First-principles data

- vacuum-separated HfO₂ (100) slab containing 6 cation planes and constructed from the antipolar orthorhombic structure (space group Pbca), indexed on a 10.0 × 5.2 × 5.0 Å cell, in-plane lattice relaxed, with areas as cut, bare: HSE06 on r²SCAN+rVV10 geometries (remark: not checked against measurements; the k-mesh can miss a band edge) χ (bulk CBM, two-surface average) 2.74 eV